First-principles data

HfS2 (hafnium disulfide), nanosheet by WC → computed largest gap near E_F 1.266 eV, computed energy of the lowest unoccupied state relative to the highest occupied state 1.266 eV
ordered Cd0.8Zn0.2Se0.2Te0.8 (space group Cm), neutral tellurium vacancy (site 4 of 4), 30 atoms/cell by M06-2X → computed largest gap near E_F 3.699 eV, computed energy of the lowest unoccupied state relative to the highest occupied state 3.699 eV